Simulation summary

r2SCAN gives trigonal Fe₂Co₃Ge (iron cobalt germanide) (P3̄m1) a formation energy of -0.23 eV per atom.
r2SCAN predicts that Ta₂AlC MAX phase (P6₃/mmc) has a volume of 14.3 Å³ per atom.
r2SCAN predicts that trigonal FePtPd₂ intermetallic (P3m1) (parallel (FM) spin order) has a net magnetic moment of 0.97 μB per atom.
r2SCAN+D3(BJ) gives tetragonal CaPt₂ZnGe (calcium platinum zinc germanide) (P4/nmm) a density of states within about 0.2 eV of the Fermi level of 0.455 states/eV per atom.
PET-OMat-S (machine-learned potential) gives trigonal Y₂Pt₄MgGa intermetallic (P3̄m1) an elastic constant C44 of 43.75 GPa, a Poisson's ratio (Hill average) of 0.332, a longitudinal speed of sound in a polycrystal of 3.913 km/s, a transverse speed of sound in a polycrystal of 1.961 km/s and an elastic Debye temperature of 243.8 K.
PBEsol predicts that trigonal W₂MoSiC₄ (P3m1) (-3% biaxial strain parallel to (0001)) has a theoretical band gap of 0.00 eV.
vdW-DF-cx predicts that trigonal MgLaNi₂Al₂ intermetallic (P3̄m1) (remark: doubtful: it includes the strain energy of another functional's geometry) has a formation energy of -0.36 eV per atom.
PET-OMat-S (machine-learned potential) predicts that tetragonal ZrScTi₂V₂Ru₂ (P4̄m2) has an elastic constant C44 of 47.59 GPa, a highest zone-centre vibration of the computed cell of 277.7 cm⁻¹, a Poisson's ratio (Hill average) of 0.310, a longitudinal speed of sound in a polycrystal of 5.553 km/s, a transverse speed of sound in a polycrystal of 2.912 km/s and an elastic Debye temperature of 380.3 K.
PBEsol gives orthorhombic AgC₂N₃ (Pnma) (-1.5% biaxial strain parallel to (001)) (remark: doubtful) a hole mass (harmonic mean over directions) of 1.259 m_e.
PET-OMAD-S (machine-learned potential) gives Cd2Be3S3Se2 (Imm2) a lowest optical phonon at the zone centre (negative if imaginary) of 43.20 cm⁻¹.
PET-OMat-S (machine-learned potential) gives HfCr3N2 (P4mm) a shear modulus (Hill average) of 119.1 GPa, a Young's modulus (Hill average) of 301.6 GPa, an elastic constant C11 of 377.0 GPa, an elastic constant C12 of 177.1 GPa, an elastic constant C13 of 107.2 GPa and an elastic constant C33 of 399.8 GPa.
PBEsol gives rhombohedral CoGaB₂O₆ (R3̄) (ferromagnetic (0001) planes stacked antiferromagnetically) a net magnetic moment of 0.00 μB per atom.
WC gives tetragonal TiMo₇ intermetallic (P4/mmm) a density of states within about 0.2 eV of the Fermi level of 0.524 states/eV per atom.
M06 predicts that beta-acetonitrile (C₂H₃N) has a theoretical band gap of 9.00 eV.
PBEsol predicts that rhombohedral In₃Al₄P₄As₃ (R3m) (under 1.5 GPa pressure) has a hole mass (harmonic mean over directions) of 0.215 m_e.
PBEsol predicts that cubic HfC₁₂ (hafnium carbide) (Fm3̄m) has a density of states within about 0.4 eV of the Fermi level of 0.396 states/eV per atom.